Simulation summary

Q: What does a dielectric-dependent hybrid + spin-orbit coupling give for the junction between β-In0.25Ga1.75O3 and β-Al0.25In0.25Ga1.5O3, pseudomorphic on β-Ga2O3(001)?
A: The ΔEc (β-Al0.25In0.25Ga1.5O3 relative to β-In0.25Ga1.75O3) is 0.164 eV, the theoretical band gap of β-In0.25Ga1.75O3 is 4.863 eV and the theoretical band gap of β-Al0.25In0.25Ga1.5O3 is 5.036 eV.

Task: estimate the a dielectric-dependent hybrid + spin-orbit coupling result for the junction between PbSnO3 and K0.5Ag0.5Ta0.75Nb0.25O3, pseudomorphic on PbSnO3(001) (remark: this method failed a lab check: barrier for electrons).
Answer: ΔEc (K0.5Ag0.5Ta0.75Nb0.25O3 relative to PbSnO3) -0.147 eV